Simulation summary

crystal; case; theory; remark; ⁶⁹Ga quadrupole coupling constant [MHz]
GaN (gallium(III) nitride); interstitial Fe, charge +2, spin 2, about Cs symmetry, nucleus: Ga with 4 N at 1.89 to 2.06 Å and 1 Fe at 2.52 Å, 2.52 Å from the atom with the most spin, mean of 2 alike; PBEsol on HSE06 geometries; the sign means little, as η is near 1; 33.3